DFT results

## rhombohedral PtTe (R-3m), Ga replacing Pt (Ga_Pt), sublattice concentration 1/14
PBEsol results
remark: doubtful
substitution energy: 0.64 eV

## rock-salt PbTe (Fm-3m), As replacing Te (As_Te), sublattice concentration 1/16
r2SCAN results
remark: doubtful
substitution energy: 1.39 eV

## MgO, Cu replacing Mg (Cu_Mg), sublattice concentration 1/16
PBEsol results
substitution energy: 5.09 eV

## hexagonal-diamond Ge (P63/mmc), substitutional Al impurity (Al_Ge), sublattice concentration 1/36
AM05 results
remark: doubtful: it includes the strain energy of another functional's geometry
substitution energy: 0.37 eV

## HfSnS4 (P3m1), Cl substituting for S (site 3 of 4), 1 in 16
rev-vdW-DF2 results
substitution energy: -0.09 eV

## SbNbS4 (P3m1), Zr substituting for Nb, 1 in 4
PBE+D3(BJ) results
substitution energy: -1.70 eV

## CaF2-type NiSi2, In replacing Si (In_Si), sublattice concentration 1/16
PBE results
substitution energy: 1.05 eV

## infinite-layer CuCaO2, In replacing Cu (In_Cu), sublattice concentration 1/8
PBE+D3(BJ) results
remark: doubtful: it includes the strain energy of another functional's geometry
substitution energy: -0.54 eV

## trigonal PtSTe (P3m1), Cl replacing Te (Cl_Te), sublattice concentration 1/9
PBE results
remark: doubtful: it relaxed to a cell whose proportions differ from the given one's by over 8%
substitution energy: 0.30 eV

## tetragonal Bi2K (I41/amd), Sr replacing K (Sr_K), (001)-oriented, in-plane biaxial strain of +3.6%, 1 of 8 sites doped
PBEsol results
remark: doubtful
substitution energy: -0.56 eV

## GeSb2Te4 (R-3m), Li substituting for Ge, 1 in 4
PET-MAD-S 1.6 (machine-learned potential) results
substitution energy: -1.49 eV

## cubic WO3 (Im-3), Nb replacing W (Nb_W), sublattice concentration 1/8
r2SCAN results
remark: doubtful: it includes the strain energy of another functional's geometry
substitution energy: -0.11 eV

## trigonal MoTiSe2Te2 (P3m1), Br replacing Te (Br_Te) (next to 3 Ti), sublattice concentration 1/8
rev-vdW-DF2 results
substitution energy: -1.28 eV

## rhombohedral Sb2Te3, Bi replacing Te (Bi_Te) (3-fold site), sublattice concentration 1/21
PET-OMAD-S (machine-learned potential) results
remark: doubtful: it includes the strain energy of another functional's geometry
substitution energy: 0.27 eV

## monoclinic Ta3CN2 (Cm), Ti replacing Ta (Ti_Ta) (6-fold site), sublattice concentration 1/18
PBE results
substitution energy: -0.07 eV

## 3R-Ta2CS2, Bi replacing S (Bi_S), sublattice concentration 1/14
LDA results
remark: doubtful: it includes the strain energy of another functional's geometry
substitution energy: 2.11 eV